DFT results

TiMoGe4, (110) film, around 8 Å in thickness, indices relative to the ordered structure's axes, outermost Ge exchanged for Al / PBEsol / ⟨d_NN⟩ 2.545 Å / z_max − z_min of the atomic positions 7.987 Å / substituent–host nearest-neighbor distance in the film 2.479 Å
Cr3C2 (space group Cmcm), (110) surface, 8.0 Å film / r2SCAN / ⟨d_NN⟩ 1.921 Å / film thickness t from the outermost nuclear positions 6.776 Å / shortest nearest-neighbor distance 1.849 Å
(001)-oriented Pt8Te surface (space group I4/mmm), d_slab = 7.9 Å / r2SCAN / ⟨d_NN⟩ 2.702 Å / film thickness t from the outermost nuclear positions 6.075 Å / shortest nearest-neighbor distance 2.575 Å
(001)-oriented scheelite ScVO4 surface, d_slab = 7.9 Å / HSE06 / ⟨d_NN⟩ 1.773 Å / film thickness t from the outermost nuclear positions 7.106 Å / shortest nearest-neighbor distance 1.677 Å
(010)-oriented Pt5Ni surface (space group Cmmm), d_slab = 17.4 Å / PBEsol / ⟨d_NN⟩ 2.671 Å / film thickness t from the outermost nuclear positions 15.23 Å / shortest nearest-neighbor distance 2.644 Å
V2Fe3Al, (101) film, around 11 Å thick, {310} surface in the parent cubic setting, substitutional Co on the outermost Fe sites / PBEsol / ⟨d_NN⟩ 2.341 Å / z_max − z_min of the atomic positions 9.697 Å / substituent–host nearest-neighbor distance in the film 2.195 Å
(110)-oriented NaLiZnSe2 surface (space group C2/m), d_slab = 7.6 Å / HSE06 / ⟨d_NN⟩ 2.454 Å / film thickness t from the outermost nuclear positions 7.556 Å / shortest nearest-neighbor distance 2.219 Å
TaMo (space group I4/mmm), (110) surface, 14.4 Å film / r2SCAN / ⟨d_NN⟩ 2.712 Å / film thickness t from the outermost nuclear positions 12.65 Å / shortest nearest-neighbor distance 2.558 Å
Ca5PdAg4 (space group P4/mmm), (110) surface, 7.6 Å film / r2SCAN / ⟨d_NN⟩ 3.058 Å / film thickness t from the outermost nuclear positions 5.223 Å / shortest nearest-neighbor distance 2.867 Å
(110)-oriented La2RhPdGe4 surface (space group Amm2), d_slab = 6.2 Å / r2SCAN / ⟨d_NN⟩ 2.595 Å / film thickness t from the outermost nuclear positions 5.262 Å / shortest nearest-neighbor distance 2.372 Å
GeTe, (100) film, about 12 Å thick, with Sn for the outermost Ge / PBEsol / ⟨d_NN⟩ 2.894 Å / z_max − z_min of the atomic positions 9.076 Å / substituent–host nearest-neighbor distance in the film 2.921 Å
Zr6GeSb2 (space group P-62m), (10-10) surface, 13.0 Å film / r2SCAN / ⟨d_NN⟩ 2.834 Å / film thickness t from the outermost nuclear positions 11.22 Å / shortest nearest-neighbor distance 2.714 Å